Computed values

triclinic Ti<sub>10</sub>ON in P-1, no. 2, +2% uniaxial strain along [001] | PET-OMat-S (machine-learned potential) | atomic volume: 15 Å^3/atom
tetragonal Sn<sub>3</sub>Zn<sub>3</sub>Se<sub>5</sub>Te in P4mm, no. 99 | r²SCAN | atomic volume: 24 Å^3/atom